r2SCAN+rVV10 run on Si0.5Ge0.5(100), with OH on each dimer's Si and H on its Ge, on alternate sides of the row, inhibitor layer of butanethiol (bound by BuSH → C4H9S* + H*, opening a bond of the surface), 1.22 nm² cell (remark: this method missed its lab check on layers' densities and losses; one more molecule would fit; this layer may not form) finished: saturation coverage (until sites run out or further molecules gain over 0.5 eV less than the first) = 1.6 molecules per nm²
optB88-vdW//r2SCAN+rVV10 run on clean (111) surface of iridium, inhibitor layer of (dimethylamino)trimethylsilane (bound by SiMe3(NMe2) → SiC5H14N* + ½ H2), 1.59 nm² of surface per supercell (remark: r2SCAN+rVV10 missed its lab check on layers' densities and losses) finished: saturation coverage (until sites run out or further molecules gain over 0.8 eV less than the first) = 1.9 molecules per nm²
optB88-vdW//r2SCAN+rVV10 run on bare Rh(111), inhibitor layer of (dimethylamino)trimethylsilane (bound by SiMe3(NMe2) → SiC5H14N* + ½ H2), 0.99 nm² cell (remark: r2SCAN+rVV10 missed its lab check on layers' densities and losses; its electronic state is in doubt) finished: saturation coverage (until sites run out or further molecules gain over 1.0 eV less than the first) = 2.0 molecules per nm²
optB88-vdW//r2SCAN+rVV10 run on clean (110) surface of molybdenum, inhibitor layer of pinacolborane (bound by HBpin → BC6H12O2* + ½ H2), 1.54 nm² of surface per supercell (remark: r2SCAN+rVV10 missed its lab check on layers' densities and losses) finished: saturation coverage (until sites run out or further molecules gain over 1.5 eV less than the first) = 2.6 molecules per nm²
optB88-vdW//r2SCAN+rVV10 run on 0.25 ML O(hcp)/Ru(0001) in the (2×2) phase, inhibitor layer of butanethiol (bound by BuSH → C4H9S* + ½ H2), 1.76 nm² of surface per supercell (remark: r2SCAN+rVV10 missed its lab check on layers' densities and losses) finished: saturation coverage (until sites run out or further molecules gain over 1.6 eV less than the first) = 5.7 molecules per nm²
rev-vdW-DF2//r2SCAN+rVV10 run on OH-covered wurtzite CoO(0001) (5.7 bridging OH/nm²) as a model for the native oxide on Co, inhibitor layer of bis(dimethylamino)dimethylsilane (bound by SiMe2(NMe2)2 + H* → SiC4H12N* + C2H7N), 1.40 nm² of surface per supercell (remark: r2SCAN+rVV10 missed its lab check on layers' densities and losses; this form may be reached only by further steps; this method nearly closes the oxide's gap) finished: saturation coverage (until sites run out or further molecules gain over 0.5 eV less than the first) = 2.8 molecules per nm²
optB88-vdW//r2SCAN+rVV10 run on amorphous Al2O3 with 7.2 OH/nm², inhibitor layer of (3-aminopropyl)triethoxysilane (bound by APTES + H* → SiC7H18NO2* + C2H6O), 1.11 nm² of surface per supercell (remark: r2SCAN+rVV10 missed its lab check on layers' densities and losses; one more molecule would fit; one patch of a glass that a learned potential made; the slab has a lower form) finished: saturation coverage (until sites run out or further molecules gain over 0.9 eV less than the first) = 0.9 molecules per nm²
ωB97M-V//r2SCAN+rVV10 run on methylated a-SiO2 representing SiOCH, with surface densities of 2.8 nm⁻² for Si-CH3 and 1.4 nm⁻² for OH, inhibitor layer of phenylphosphonic acid (bound by PhPO3H2 + OH* → PC6H6O3* + H2O), 1.45 nm² of surface per supercell (remark: r2SCAN+rVV10 missed its lab check on layers' densities and losses; another form might fill its gaps; one patch of a glass that a learned potential made; the slab may have a lower form) finished: saturation coverage (until sites run out or further molecules gain over 0.5 eV less than the first) = 0.7 molecules per nm²
RPBE//r2SCAN+rVV10 run on pristine TiN(100), inhibitor layer of octylphosphonic acid (bound by OctPO3H2 → PC8H18O3* + ½ H2), 1.78 nm² of surface per supercell (remark: r2SCAN+rVV10 missed its lab check on layers' densities and losses; its electronic state is in doubt; the layer may not be full) finished: saturation coverage (until sites run out or further molecules gain over 2.0 eV less than the first) = 5.0 molecules per nm²
optB88-vdW//r2SCAN+rVV10 run on bare TaN(100) (cubic, distorted), inhibitor layer of trimethoxy(propyl)silane (bound by Si(nPr)(OMe)3 → SiC6H15O3* + ½ H2), 1.54 nm² of surface per supercell (remark: r2SCAN+rVV10 missed its lab check on layers' densities and losses; its electronic state is in doubt) finished: saturation coverage (until sites run out or further molecules gain over 1.8 eV less than the first) = 1.3 molecules per nm²
ωB97M-V//r2SCAN+rVV10 run on amorphous Ta2O5 with 4.7 OH/nm², inhibitor layer of (dimethylamino)trimethylsilane (bound by SiMe3(NMe2) + H* → SiC3H9* + C2H7N), 1.27 nm² of surface per supercell (remark: r2SCAN+rVV10 missed its lab check on layers' densities and losses; one patch of a glass that a learned potential made; the slab has a lower form) finished: saturation coverage (until sites run out or further molecules gain over 0.7 eV less than the first) = 3.9 molecules per nm²
RPBE//r2SCAN+rVV10 run on bare NiAl(110), inhibitor layer of butanethiol (bound by BuSH → C4H9S* + ½ H2), 0.92 nm² cell (remark: r2SCAN+rVV10 missed its lab check on layers' densities and losses) finished: saturation coverage (until sites run out or further molecules gain over 0.9 eV less than the first) = 4.3 molecules per nm²
rev-vdW-DF2//r2SCAN+rVV10 run on a-MoO3 surface (4.1 OH nm⁻²) representing the native oxide of molybdenum, inhibitor layer of bis(dimethylamino)dimethylsilane (bound by SiMe2(NMe2)2 + H* → SiC4H12N* + C2H7N), 1.46 nm² of surface per supercell (remark: r2SCAN+rVV10 missed its lab check on layers' densities and losses; one patch of a glass that a learned potential made; this layer may not form) finished: saturation coverage (until sites run out or further molecules gain over 0.7 eV less than the first) = 2.0 molecules per nm²
optB88-vdW//r2SCAN+rVV10 run on clean (0001) surface of cobalt, inhibitor layer of trimethoxy(propyl)silane (bound by Si(nPr)(OMe)3 → SiC6H15O3* + ½ H2), 1.47 nm² of surface per supercell (remark: r2SCAN+rVV10 missed its lab check on layers' densities and losses; a molecule has in effect broken) finished: saturation coverage (until sites run out or further molecules gain over 0.5 eV less than the first) = 1.4 molecules per nm²
optB88-vdW//r2SCAN+rVV10 run on amorphous HfO2 with 6.7 OH/nm², inhibitor layer of (3-aminopropyl)triethoxysilane (bound by APTES + H* → SiC7H18NO2* + C2H6O), 1.19 nm² of surface per supercell (remark: r2SCAN+rVV10 missed its lab check on layers' densities and losses; one patch of a glass that a learned potential made) finished: saturation coverage (until sites run out or further molecules gain over 1.1 eV less than the first) = 1.7 molecules per nm²